Task: estimate the hybrid DFT (HSE06) result for a two-dimensional crystal of ScGeBiTe$_{4}$ (+1% biaxial strain in its plane) (remark: doubtful).
Answer: ionization potential 6.24 eV

Task: estimate the DFT (LDA) result for a two-dimensional crystal of NbSe$_{2}$Cl$_{2}$ (+2% uniaxial strain in its plane, at right angles to a shortest lattice vector, other dimensions held).
Answer: ionization potential 5.47 eV

Q: What does HSE06@PBE give for a sheet of ZnBr2?
A: The ionization potential is 7.77 eV.

Task: estimate the MS0 result for a sheet of TiSn3Se8 (-0.75% uniaxial strain in its plane, at right angles to a shortest lattice vector).
Answer: ionization potential 5.99 eV

Q: What does MS2 give for a sheet of In2BrI (remark: doubtful)?
A: The ionization potential is 5.79 eV.

Q: What does DFT-PBEsol give for a two-dimensional crystal of ordered GaTe$_{0.5}$Se$_{0.5}$ (remark: doubtful)?
A: The ionization potential is 5.39 eV.

Q: What does hybrid DFT (HSE06) give for a two-dimensional crystal of Tl$_{2}$O?
A: The ionization potential is 5.18 eV.

Task: estimate the HSE12 result for a sheet of Sn2SeTe (+1.2% biaxial strain in its plane).
Answer: ionization potential 4.48 eV

Task: estimate the DFT-PBEsol result for a two-dimensional crystal of CdSn$_{5}$O$_{6}$ (+0.8% biaxial strain in its plane) (remark: doubtful).
Answer: ionization potential 4.85 eV

Q: What does DFT-PBEsol give for a two-dimensional crystal of CoCrS$_{2}$Br$_{2}$ (+1% uniaxial strain along a shortest lattice vector)?
A: The ionization potential is 5.62 eV.

Task: estimate the hybrid DFT (HSE06) result for a two-dimensional crystal of ordered GeSe$_{0.5}$Te$_{0.5}$.
Answer: ionization potential 4.44 eV

Task: estimate the DFT (r2SCAN) result for a two-dimensional crystal of Ge$_{3}$S$_{4}$Se$_{2}$.
Answer: ionization potential 5.91 eV

Task: estimate the DFT-PBEsol result for a two-dimensional crystal of HfSSe (remark: doubtful).
Answer: ionization potential 6.47 eV

Task: estimate the N12-SX result for a two-dimensional crystal of ordered Hf$_{0.25}$Zr$_{0.25}$Ti$_{0.5}$Se$_{2}$ (+1% uniaxial strain in its plane, at right angles to a shortest lattice vector, other dimensions held).
Answer: ionization potential 5.67 eV

Q: What does DFT-PBEsol give for a two-dimensional crystal of CdBr$_{2}$?
A: The ionization potential is 7.17 eV.

Task: estimate the hybrid DFT (HSE06) result for a two-dimensional crystal of SnInBiTe$_{4}$ (remark: doubtful).
Answer: ionization potential 5.41 eV